DFT results

Calculations on neutral antisite Au on the Cu sublattice (Au_Cu) in hexagonal AuCu₂Sn₃ intermetallic (space group P6₃/mmc) (36-site supercell) with DFT-PBEsol yield a mean density of states in a window of roughly ±0.4 eV centred on E_F of 0.318 states/eV per atom.
With hybrid DFT (HSE06), we obtain for tetragonal La₂MnRh₄Ge₃ (lanthanum manganese rhodium germanide) (space group P4̄m2) (remark: not the ground state) a mean density of states in a window of roughly ±0.4 eV centred on E_F of 0.432 states/eV per atom, a spin polarisation near the Fermi level of -0.48 % and a max. atomic spin moment m_s of 4.265 Bohr magnetons.
Calculations on a substitutional Bi impurity at the Sn site (Bi_Sn) in hexagonal TaSnSe₂ (tantalum tin selenide) (space group P6̄m2) (1 in every 9 substituted) with DFT (r2SCAN) yield a mean density of states in a window of roughly ±0.4 eV centred on E_F of 0.356 states/eV per atom.
With HSE12s, we obtain for rhombohedral Ba2 P1 Pd6 Si1 (space group R3̄m) a mean density of states in a window of roughly ±0.4 eV centred on E_F of 0.310 states/eV per atom.
Calculations on a substitutional La impurity at the Y site (La_Y) (site 3 of 3) in trigonal MgY₂Zn₃ intermetallic (space group P3̄m1) (1 in every 12 substituted) with DFT (LDA) yield a mean density of states in a window of roughly ±0.4 eV centred on E_F of 0.534 states/eV per atom.
With DFT-PBEsol, we obtain for neutral antisite Sn on the Mg sublattice (Sn_Mg) (13-fold site) in hexagonal Mg₆CoSn₂ intermetallic (space group P6̄2m) (27-site supercell) a mean density of states in a window of roughly ±0.4 eV centred on E_F of 0.418 states/eV per atom, a spin polarisation near the Fermi level of -3.16 % and a max. atomic spin moment m_s of 0.896 Bohr magnetons.
With vdW-DF-cx, we obtain for rhombohedral MgYLuNi₉ intermetallic (space group R3m) a mean density of states in a window of roughly ±0.4 eV centred on E_F of 1.078 states/eV per atom and a max. atomic spin moment m_s of 0.004 Bohr magnetons.
Calculations on a substitutional Au impurity at the Ni site (Au_Ni) in tetragonal Hf₄NiSi (hafnium nickel silicide) (space group I422) (1 in every 4 substituted) with hybrid DFT (HSE06) (remark: doubtful: the average over energy may be far from the value at the Fermi level itself, and can even change the other way) yield a mean density of states in a window of roughly ±0.4 eV centred on E_F of 0.774 states/eV per atom.